compound & symmetry & system & theory & remark & result \\
\hline
BaMg2AuZn & I4mm & neutral Ba vacancy, 25-atom cell & HISS & - & density of states N(E) averaged over approximately EF ± 0.4 eV 0.539 states/eV per atom \\
Rh₄TiCa₂As₃ & P-4m2 & neutral native Rh interstitial (Rhᵢ), periodic cell with 30 atoms & optB88-vdW & - & density of states N(E) averaged over approximately EF ± 0.4 eV 0.584 states/eV per atom \\
InPd₂RhSc₄ & R-3m & Au at the Pd position (Au_Pd), 1 of 8 replaced & r²SCAN & - & density of states N(E) averaged over approximately EF ± 0.4 eV 0.590 states/eV per atom \\
SnAl₅Ba₅ & P-6m2 & Bi at the Sn position (Bi_Sn), 1 of 4 replaced & r2SCAN+SOC & - & density of states N(E) averaged over approximately EF ± 0.4 eV 0.341 states/eV per atom \\
YLaBa₂Se₄ & P2/m & - & N12 & - & density of states N(E) averaged over approximately EF ± 0.4 eV 0.626 states/eV per atom \\
NbTaB₂ & P4/mmm & - & WC & - & density of states N(E) averaged over approximately EF ± 0.4 eV 0.215 states/eV per atom \\
Al₃MoNb₁₂ & Pmmm & Ga at the Al position (Ga_Al) (site 1 of 2), 1 of 6 replaced & PBEsol & - & density of states N(E) averaged over approximately EF ± 0.4 eV 0.993 states/eV per atom \\
Pt2BiSb & P-6m2 & neutral O interstitial, 32-atom cell & vdW-DF-C09 & - & density of states N(E) averaged over approximately EF ± 0.4 eV 0.491 states/eV per atom \\
GaNiCr₄S₈ & F-43m & neutral antisite S on the Cr sublattice (S_Cr), periodic cell with 28 atoms & optPBE-vdW & - & density of states N(E) averaged over approximately EF ± 0.4 eV 0.367 states/eV per atom; spin polarisation near the Fermi level 44.27 %; total spin magnetic moment of the cell 19.55 μB; maximum site-projected spin moment 2.739 μB \\
NbV₂TiO₈ & Pm & F at the O position (F_O) (site 4 of 8), 1 of 16 replaced & r²SCAN & - & density of states N(E) averaged over approximately EF ± 0.4 eV 0.232 states/eV per atom; spin polarisation near the Fermi level 78.51 %; total spin magnetic moment of the cell 6.998 μB; maximum site-projected spin moment 1.344 μB \\
Sn₂Mo₃V₃ & R32 & neutral vacant vanadium site (Va_V), periodic cell with 32 atoms & PBEsol & - & density of states N(E) averaged over approximately EF ± 0.4 eV 0.711 states/eV per atom \\
Ti₂Hf₂SSe₇ & P3m1 & - & r2SCAN+rVV10 & - & density of states N(E) averaged over approximately EF ± 0.4 eV 0.186 states/eV per atom \\
Sc5RhPd4 & P4/mmm & - & BEEF-vdW & - & density of states N(E) averaged over approximately EF ± 0.4 eV 0.727 states/eV per atom \\
Al₉Ru₂Y₃ & Immm & neutral antisite Al on the Y sublattice (Al_Y) (17-fold site), periodic cell with 28 atoms & HSEsol & doubtful: the average over energy may be far from the value at the Fermi level itself, and can even change the other way & density of states N(E) averaged over approximately EF ± 0.4 eV 0.304 states/eV per atom \\
Al₃Mn₄Ta & P4/mmm & Zr at the Ta position (Zr_Ta), 1 of 4 replaced & PBEsol & - & density of states N(E) averaged over approximately EF ± 0.4 eV 0.871 states/eV per atom; spin polarisation near the Fermi level -64.02 %; total spin magnetic moment of the cell 23.13 μB; maximum site-projected spin moment 1.961 μB \\
Fe₂LaAsN & Cmcm & - & optPBE-vdW & - & density of states N(E) averaged over approximately EF ± 0.4 eV 0.751 states/eV per atom \\